DFT results

* half-Heusler LiCaP: PBEsol calculated band gap 1.84 eV
* MgCd2Zn2Te5 [I-4m2]: PET-MAD-S 1.6 (machine-learned potential) minimum optical phonon frequency ω_min at the Γ point (imaginary modes negative) 31.65 cm-1